First-principles data

According to GGA-PBEsol, TiTa4NbGe3 (space group R3) has a near-Fermi-level density of states (DOS, window half-width ≈ 0.4 eV) of 0.565 states/eV per atom and a highest Γ-point phonon frequency of the simulation cell of 279.2 cm-1.
According to HSE06, the V2TiO5(001) surface (space group Cmcm) (14.6 Å slab) has an ionization energy of 4.84 eV.